| compound | space group | theory | result |
|---|---|---|---|
| Mn3CAs | Cmcm | r²SCAN | product of resistivity and electron mean free path along the least favourable axis 36.7 ×10⁻¹⁶ Ω m² |
| W2TiScC3 | Cm | r²SCAN | product of resistivity and electron mean free path along the least favourable axis 23.2 ×10⁻¹⁶ Ω m² |
| C2H10N2O8P2Zn2 | C2/c | r2SCAN+rVV10 | number of electrons in occupied 2p states per C atom 2.9; band center ε_2p − E_VBM of occupied C states -4.97 eV; number of electrons in occupied 3p states per P atom 1.1; band center ε_3p − E_VBM of occupied P states -4.93 eV; number of electrons in occupied 2p states per O atom 5.1; band center ε_2p − E_VBM of occupied O states -2.73 eV |
| Ra3RhC3N3 | P6_3/m | r²SCAN | number of electrons in occupied 4d states per Rh atom 8.1; band center ε_4d − E_VBM of occupied Rh states -3.28 eV; number of electrons in occupied 2p states per C atom 2.7; band center ε_2p − E_VBM of occupied C states -5.82 eV; number of electrons in occupied 2p states per N atom 3.9; band center ε_2p − E_VBM of occupied N states -5.46 eV |
| YIrBN | P4/nmm | r²SCAN | Re(ε) at 633 nm 2.2; imaginary dielectric function ε_2(633 nm) 9.1 |
| SnLi2I6 | P-31m | r2SCAN+rVV10 | basal-plane hole effective mass 1.2 m0; c-axis hole effective mass 2.7 m0 |
| Sn3Pd5Ca | Cmcm | r²SCAN | L* value 82; a* 0.00; CIE 1976 b* coordinate 7; colour coordinate C* (CIELAB) 7 |
| Sn6CuCa2 | Amm2 | r²SCAN | product of resistivity and electron mean free path along the least favourable axis 70.6 ×10⁻¹⁶ Ω m² |
| Cs2PoOF4 | Cmcm | r²SCAN | V_zz at the Po nucleus -159 ×10²¹ V/m²; (V_xx − V_yy)/V_zz at the Po site 0.01; V_zz at the O nucleus 13.1 ×10²¹ V/m²; (V_xx − V_yy)/V_zz at the O site 0.04; magnitude of the O quadrupole coupling constant 8.09 MHz; highest NQR transition frequency for O 2.42 MHz |
| Ag2B4O7 | P-1 | r²SCAN | ⟨V_Bader⟩(Ag) 19.4 Å³; ⟨V_Bader⟩(B) 1.4 Å³; ⟨V_Bader⟩(O) 13.2 Å³ |
| MnAgCsSe2 | I-4m2 | r2SCAN+rVV10 | density-of-states mass of conduction electrons 0.28 m0; electron effective density of states (Nc) at 300 K 3.7e+18 per cm³; energy separation to the next conduction band of the same spin 0.39 eV; valence-band hole effective mass 1.5 m0; hole DOS effective mass 5.2 m0; valence-band effective DOS at 300 K 2.9e+20 per cm³ |
| Sn3Ni12Nb | P4/mmm | r²SCAN | Nb 4d contribution to N(E_F) in states per eV per Nb atom 0.15; Ni 3d contribution to N(E_F) in states per eV per Ni atom 0.23; Sn 5s contribution to N(E_F) in states per eV per Sn atom 0.003; Sn 5p contribution to N(E_F) in states per eV per Sn atom 0.19 |
| Pt6Y2Si | C2/m | r²SCAN | Fermi-level DOS including spin-orbit effects 0.34 per eV per atom; cohesive energy with SOC 5.96 eV/atom |
| Sc4CSe2 | Cmmm | r²SCAN | V_zz at the C nucleus -0.74 ×10²¹ V/m²; (V_xx − V_yy)/V_zz at the C site 0.24; V_zz at the Se nucleus -1.58 ×10²¹ V/m²; (V_xx − V_yy)/V_zz at the Se site 0.61 |
| AgSe6I2 | P-1 | r2SCAN+rVV10 | shortest Se–Se distance 2.36 Å; nearest-neighbour bond length d(Ag–Se) 2.62 Å; nearest-neighbour bond length d(Ag–I) 2.85 Å |
| Am4YN5 | I4/m | r²SCAN | Y 4d contribution to N(E_F) in states per eV per Y atom 0.19; Am 6d contribution to N(E_F) in states per eV per Am atom 0.17; Am 5f contribution to N(E_F) in states per eV per Am atom 1.58; N 2p contribution to N(E_F) in states per eV per N atom 0.16 |